First-principles data

formula	space group	system	method	remark	result
Ni0.5Fe0.5MoO4	P2/c	random alloy	r2SCAN+U	The cell didn't keep the structure that is given, since the atoms of one kind of site moved 0.09 Å together, so its values are those of a distorted form	mixing energy 0.1 meV per atom; regular-solution interaction parameter 0.001 eV per shared site; net magnetic spin moment μ<sub>spin</sub> 0.00 Bohr magnetons per atom; ρ<sub>calc</sub> 5.52 g/cm^3; excess volume relative to Vegard's law 0.1 %
Pb0.491Ba0.509S	Fm-3m	random alloy	r2SCAN+rVV10	-	mixing energy 12.7 meV per atom; regular-solution interaction parameter 0.102 eV per shared site; ρ<sub>calc</sub> 5.71 g/cm^3; excess volume relative to Vegard's law 0.8 %
Al<sub>2.5</sub>Ru<sub>1.5</sub>C<sub>3</sub>	R-3m, #166	disordered solid solution	DFT (r2SCAN)	-	mixing energy 212.0 meV per atom; regular-solution interaction parameter 1.583 eV per shared site; net magnetic spin moment μ<sub>spin</sub> 0.00 Bohr magnetons per atom; ρ<sub>calc</sub> 5.16 g/cm^3; excess volume relative to Vegard's law 2.0 %
Cd<sub>x</sub>Cr<sub>1−x</sub>Se (x = 0.75)	P6<sub>3</sub>mc, #186	disordered solid solution	r2SCAN+rVV10	-	mixing energy 32.8 meV per atom; regular-solution interaction parameter 0.350 eV per shared site; net magnetic spin moment μ<sub>spin</sub> 0.50 Bohr magnetons per atom; ρ<sub>calc</sub> 5.40 g/cm^3; excess volume relative to Vegard's law -0.4 %
Mg<sub>2</sub>Ge<sub>0.886</sub>Si<sub>0.114</sub>	Fm-3m, #225	disordered solid solution	DFT (r2SCAN)	-	mixing energy 0.0 meV per atom; regular-solution interaction parameter 0.000 eV per shared site; ρ<sub>calc</sub> 2.99 g/cm^3; excess volume relative to Vegard's law 0.0 %
Cd<sub>x</sub>Fe<sub>1−x</sub>Se (x = 0.875)	P6<sub>3</sub>mc, #186	disordered solid solution	r2SCAN+rVV10	-	mixing energy 7.9 meV per atom; regular-solution interaction parameter 0.145 eV per shared site; ρ<sub>calc</sub> 5.54 g/cm^3; excess volume relative to Vegard's law 0.2 %
YSc3Ir7Ge6	Im-3m	random alloy	DFT (r2SCAN)	-	mixing energy 4.3 meV per atom; regular-solution interaction parameter 0.096 eV per shared site; ρ<sub>calc</sub> 12.08 g/cm^3; excess volume relative to Vegard's law 0.0 %
Mo0.95Mn0.05Te2	P63/mmc	random alloy	r2SCAN+rVV10	-	mixing energy 17.8 meV per atom; regular-solution interaction parameter 1.127 eV per shared site; ρ<sub>calc</sub> 7.51 g/cm^3; excess volume relative to Vegard's law -0.3 %